When the gas-phase protolysis SiF3OCH3 + CH3OH → SiF2(OCH3)2 + HF is calculated with ωB97X-D3(BJ), the Si-F distance (reacting bond in the first reactant) is 1.57 Å, the Si-F Mayer bond order (reacting bond in the first reactant) is 1.19, the Hirshfeld charge on the Si in the first reactant is 0.64 e, the H-O distance (reacting bond in the second reactant) is 0.96 Å and the H-O Mayer bond order (reacting bond in the second reactant) is 0.98.